First-principles data

[r²SCAN] Tm2MgGe2 [P4/mbm]: mean Bader basin volume V_Bader of Tm = 17.5 Å³, mean Bader basin volume V_Bader of Mg = 11.3 Å³, mean Bader basin volume V_Bader of Ge = 30.1 Å³
[r²SCAN] CaCo2In3 [Cmcm]: mean Bader basin volume V_Bader of Ca = 14.8 Å³, mean Bader basin volume V_Bader of Co = 16.9 Å³, mean Bader basin volume V_Bader of In = 24.2 Å³
[r²SCAN] La2Pd9Bi [P4/mmm]: mean Bader basin volume V_Bader of La = 18.1 Å³, mean Bader basin volume V_Bader of Pd = 18.0 Å³, mean Bader basin volume V_Bader of Bi = 19.0 Å³
[r²SCAN] MoRhSi [Pnma]: mean Bader basin volume V_Bader of Mo = 14.4 Å³, mean Bader basin volume V_Bader of Rh = 16.4 Å³, mean Bader basin volume V_Bader of Si = 11.1 Å³